Simulation summary

| crystal | system | method | remark | lower limit of log10 r_uptake(Ru(0001)) − log10 r_uptake(SiOCH) at 150 °C | lower limit of log10 r_uptake(Ru(0001)) − log10 r_uptake(SiOCH) at 250 °C | lower limit of log10 r_uptake(Ru(0001)) − log10 r_uptake(SiOCH) at 350 °C | maximum log10 ratio of uptake rates, Ru(0001) over SiOCH, at 150 °C (upper bound) | maximum log10 ratio of uptake rates, Ru(0001) over SiOCH, at 250 °C (upper bound) | maximum log10 ratio of uptake rates, Ru(0001) over SiOCH, at 350 °C (upper bound) |
|---|---|---|---|---|---|---|---|---|---|
| bare Ru(0001) surface versus a methylated amorphous SiO₂ surface used to model SiOCH, with 2.8 Si-CH₃ and 1.4 OH per nm² | initial uptake of (1-ethyl-1,4-cyclohexadiene)(ethylbenzene)ruthenium after the inhibitor 3-hexyne (100 Pa; a layer with a one-molecule gap in each cell wherever it stays), precursor at 10 Pa | transition-state theory on r²SCAN+rVV10 (no better than guessing on published processes) | this method missed its lab check on sticking probabilities; first steps on ideal surfaces, not a film's selectivity; one patch of a glass that a learned potential made; the limits are for a further step that takes 1 s or no time; the slab may have a lower form; this approach missed its lab check on selectivity; uptake on Ru(0001) is rough; uptake on SiOCH may be too low | -38.4 | -30.6 | -25.4 | -36.4 | -26.5 | -20.6 |